r²SCAN gives ReSTe (P63mc) (remark: doubtful: it includes the strain energy of another functional's geometry) an E_f of -0.05 eV per atom.
PBE predicts that tetragonal BaTiO3 has an E_f of -3.07 eV per atom. In the lab, it shows a formation enthalpy of -1659.8 kJ/mol (298 K).
PBEsol predicts that SrPbTi2O6 (P4/mmm) (remark: doubtful: it includes the strain energy of another functional's geometry) has an E_f of -2.79 eV per atom.
PBEsol gives TiB12C2 (R-3m) an E_f of -0.06 eV per atom.